First-principles data

V2Cu3Pd3 (space group Fmmm) was studied in MACE-MPA-0 (machine-learned potential), where its E_f equals 0.0 eV atom⁻¹.
Au3NbS2Se2 (space group Cmm2, #35) was studied in HSE06 hybrid DFT, where its computed Eg^dir equals 2.062 eV.
Within HISS, Ca5PdCu4 (space group P4/mmm, #123) (lattice fixed to that of Ca5PdAg4) is found to have a computed electronic band gap of 0.0 eV.
SeO2 (space group P42/mbc, #135) (under uniaxial strain of -2.4% in the [100] direction) was studied in DFT-LDA, where its computed Eg^dir equals 3.587 eV.